First-principles data

[r2SCAN meta-GGA] La2Hf2SiO9 [C2/m]: mean bond length between the Hf site and its 6 nearest neighbours = 2.063 Å
[rev-vdW-DF2] Hf₃SSe₃Te₂ [No. 8]: mean bond length between the Hf site and its 6 nearest neighbours = 2.723 Å
[r2SCAN meta-GGA] Hf₃O₅ [No. 15]: mean bond length between the Hf site and its 6 nearest neighbours = 2.144 Å
[r2SCAN+D3(BJ)] HfNbS₄ [No. 10]: mean bond length between the Hf site and its 6 nearest neighbours = 2.525 Å